{"formula": "(010)-oriented anticotunnite Li₂O surface", "case": "4.6-Å-thick slab", "xc": "r2SCAN+rVV10", "conduction band minimum below the vacuum level [eV]": 1.21}
{"formula": "(112̄0)-oriented trigonal LiCrSe₂ surface", "sg": "P3̄m1", "case": "10.9-Å-thick slab", "xc": "r²SCAN", "conduction band minimum below the vacuum level [eV]": 4.97}